{"compound": "(105) Ni3Nd4O8 surface", "space_group": "I4/mmm", "system": "outermost layer a half-occupied layer of Nd2O, subsurface Ni, from the bulk band edges", "method": "r²SCAN+U", "remark": "4f levels left out", "electron affinity (EA) [eV]": 2.79}
{"compound": "LaFe2AsN", "space_group": "Cmcm", "system": "(112) surface, ending in FeAs over Fe", "method": "r²SCAN", "WF [eV]": 3.42}
{"compound": "(102) Bi4O4Se3 surface", "space_group": "Amm2", "system": "outermost layer O, subsurface Bi and, on the other side, outermost layer O, subsurface BiSe", "method": "r²SCAN", "avg. surface energy γs [J/m^2]": 0.34, "mean tensile surface stress averaged over in-plane directions [N/m]": 0.1}
{"compound": "Mg", "space_group": "I4/mmm", "system": "(110) surface, ending in Mg over Mg", "method": "r²SCAN", "isotropic surface stress f (tensile positive) [N/m]": 1.0}
{"compound": "In2SrS4", "space_group": "Fddd", "system": "N substitutional on S, site 32h at 0.01 0.0 0.16", "method": "r²SCAN+rVV10 with HSE06 band edges", "(2+/0) transition level above the valence band [eV]": 0.46, "(2+/0) transition level below the conduction band [eV]": 2.76, "(0/-) acceptor level above the valence band [eV]": 1.18, "(0/-) acceptor level below the conduction band [eV]": 2.03}
{"compound": "ZrBr2", "space_group": "R3m", "method": "HSE06", "calculated Eg (monolayer) [eV]": 1.35}
{"compound": "BaMgBiF", "space_group": "P4/nmm", "system": "Bi vacancy, in the growth that favours it most", "method": "r²SCAN+rVV10 with HSE06 band edges", "formation energy (EF = Eg/2) [eV]": 1.08}
{"compound": "TaTi7C8", "space_group": "Fm-3m", "system": "dilute-limit Cu incorporation", "method": "r²SCAN", "remark": "it replaces C; with a chemical potential of -1.02 eV for the replaced atom", "heat of solution with respect to the pure elemental solute [eV]": 2.06}
{"compound": "Ta2C", "space_group": "Pnnm", "system": "(110) surface, ending in Ta over Ta and 2 C", "method": "r²SCAN", "WF [eV]": 3.83}
{"compound": "Cr0.5Mn0.5B4", "space_group": "Pnnm", "system": "randomly mixed alloy", "method": "r²SCAN", "mixing enthalpy ΔH_mix [meV atom⁻¹]": 2.0, "interaction parameter of mixing Ω_mix [eV per shared site]": 0.039, "net spin magnetization [μB per atom]": 0.00, "calculated density [g/cm3]": 4.43, "relative volume deviation from Vegard's law [%]": 0.0}
{"compound": "ScCuSb2S5", "space_group": "Cmc21", "system": "Sc monovacancy", "method": "r²SCAN+rVV10 with HSE06 band edges", "remark": "further charges may be stable", "(+/-) transition level above the valence band [eV]": 0.24, "(+/-) transition level below the conduction band [eV]": 1.33, "(-/3-) transition level above the valence band [eV]": 0.56, "(-/3-) transition level below the conduction band [eV]": 1.02}
{"compound": "(100) GaMg5La6 surface", "space_group": "Cmmm", "system": "outermost layer GaMg5La6, subsurface GaMg5La6", "method": "r²SCAN", "WF [eV]": 3.24}
{"compound": "(11-20) SnZnLa2O6 surface", "space_group": "R-3", "system": "outermost layer 2 O, subsurface O", "method": "r²SCAN", "Δz of surface O (positive away from the slab center) [angstrom]": -0.21}
{"compound": "Cu2O3", "space_group": "Cmmm", "system": "(110) surface, ending in O over O and 2 Cu", "method": "r²SCAN", "WF [eV]": 7.34}
{"compound": "SiC", "system": "Cl_i migration, 4H, 1+ charge state", "method": "CCSD(T) embedded in RPA+", "remark": "this method missed its lab check", "migration barrier in the (0 0 1) plane [eV]": 2.07}
{"compound": "Hf3O3N2", "space_group": "Cmcm", "system": "Cr substitutional on Hf, site 8f at 0 0.14 0.56", "method": "r²SCAN with HSE06 band edges", "(+/0) donor level above the valence band [eV]": 1.18, "(+/0) donor level below the conduction band [eV]": 3.40, "(0/-) acceptor level above the valence band [eV]": 1.74, "(0/-) acceptor level below the conduction band [eV]": 2.83, "(-/2-) double acceptor level above the valence band [eV]": 3.60, "(-/2-) double acceptor level below the conduction band [eV]": 0.98}
{"compound": "(102) V3BaO8 surface", "space_group": "P-1", "system": "outermost layer a half-occupied layer of O, subsurface O, from the bulk band edges", "method": "HSE06", "electron affinity (EA) [eV]": 4.75}
{"compound": "(001) Al3Fe4Ge surface", "space_group": "P4/mmm", "system": "outermost layer a half-occupied layer of Ge, subsurface Fe", "method": "r²SCAN", "Δz of surface Ge (positive away from the slab center) [angstrom]": -0.01}
{"compound": "ZnMgSe2", "space_group": "R3m", "system": "Li substitutional on Zn", "method": "r²SCAN+rVV10 with HSE06 band edges", "remark": "further charges may be stable", "E_ZPL (electron capture, initial charge 0) [eV]": 2.19, "reorganization energy for electron capture by the q = 0 defect [eV]": 0.52, "mean phonon energy Eph for capture of an electron by the 0 charge state [meV]": 29, "lower bound on the Huang–Rhys factor S for electron capture in charge state 0": 17.7, "classical electron capture barrier ΔEb (initial charge 0) [eV]": 1.33, "luminescence peak if a centre of charge 0 captures an electron radiatively [eV]": 1.67}
{"compound": "Pd2BaS4", "space_group": "P21/m", "system": "Ba monovacancy, in the growth that favours it most", "method": "r²SCAN with HSE06 band edges", "remark": "further charges may be stable", "defect formation energy ΔHD,q (q = -2, EF = EV) [eV]": 3.29}
{"compound": "β-SiB3", "system": "C substitutional on Si, site 8i at 0.23 0.25 0.56, in the growth that favours it most", "method": "r²SCAN with HSE06 band edges", "formation energy (EF = Eg/2) [eV]": 2.44}
{"compound": "double perovskite RhZnLa2O6", "system": "neutral La monovacancy, La-rich", "method": "r²SCAN", "E_f (unrelaxed) [eV]": 12.39, "total moment difference (final − initial) [μB]": 3}
{"compound": "(101) GaCd2AgTe4 surface", "space_group": "I-42m", "system": "outermost layer a half-occupied layer of Ag, subsurface Te", "method": "r²SCAN+rVV10", "Δz of surface Ag (positive away from the slab center) [angstrom]": -1.18}
{"compound": "(100) SnAg2TeS2 surface", "space_group": "Cmc21", "system": "outermost layer Ag, subsurface S, from the bulk band edges", "method": "HSE06", "electron affinity (EA) [eV]": 4.59}